GW (G0W0@HSE06) gives SrMnF6 (R-3m) a theoretical energy band gap of 7.7 eV.
LAK predicts that CaFeS2O8 (C2/m) has a theoretical energy band gap of 1.3 eV.
HSEsol gives AuCdCuZn (F-43m) a theoretical energy band gap of 0.0 eV.
SCAN+rVV10 predicts that D019 Mg3Y has a theoretical energy band gap of 0.0 eV.